First-principles data

- InGa2S2Se (Cm): rVV10 B_0 27 GPa
- AuAt (F-43m): HSE06 B_0 35 GPa
- Al3GaS2Se4 (Cm): PBEsol B_0 28 GPa
- AgMn2GaSe4 (I-42m): PET-OMat-S+D3(BJ) (machine-learned potential) (remark: not the ground state) B_0 56 GPa
- MgTeO₄ (No. 82): SevenNet-0 (machine-learned potential) B_0 9 GPa
- CsRbCa₂As₂ (No. 99): PBEsol B_0 22 GPa
- AgCuAl₆ (No. 65): PET-OMAD-S (machine-learned potential) B_0 84 GPa
- LiCd₂GaS₄ (No. 121): HSE03 B_0 51 GPa
- Zr₄SeS (No. 12): PBEsol B_0 122 GPa
- PtAg2Cu3 (P-6m2): PBEsol B_0 162 GPa
- Pt₂Fe₅Pd (No. 139): PET-OMat-S (machine-learned potential) B_0 153 GPa
- Sc₃Cu₄Si₂ (No. 189): PBEsol B_0 122 GPa